First-principles data

compound	space group	case	method	remark	atomic volume [Å³/atom]
GaAlAsP	R3m, no. 160	2/2 SL	GFN1-xTB (tight binding)	-	22.4
GaInNAs	P3m1	-	DFT (PBE)	-	19.7
Ta2NbN3	P-62m, no. 189	-	DFT (PBEsol)	-	10.6
TiCrN2	P4/nmm, no. 129	2/2 SL	DFT (PBEsol)	not the ground state	8.9
YTaSi2	Pmc21	-	DFT (PBEsol)	-	17.4
BaCaNCl	R3m, no. 160	-	r2SCAN+rVV10	-	22.5
CdHgSSe	R3m	-	AM05	-	27.7
Zn2SeS	P3m1, no. 156	4/4 SL	Stillinger-Weber (force field)	-	21.3